Calculated properties

ZrGeTe4 [Cmc21] | r²SCAN+rVV10 | rms vibrational amplitude of Zr in the a direction at 298 K 0.083 angstrom | rms displacement u_rms of Zr along [010] at T = 298 K 0.100 angstrom | rms thermal displacement of Zr atoms parallel to c at 298 K 0.089 angstrom | rms vibrational amplitude of Ge in the a direction at 298 K 0.098 angstrom | rms displacement u_rms of Ge along [010] at T = 298 K 0.113 angstrom | rms thermal displacement of Ge atoms parallel to c at 298 K 0.098 angstrom
SrNi2V2O8 [I41cd, tetragonal] | r²SCAN+U | rms thermal displacement of O atoms parallel to c at 298 K 0.090 angstrom | root mean square atomic displacement (O, ⊥ c, 298 K) 0.089 angstrom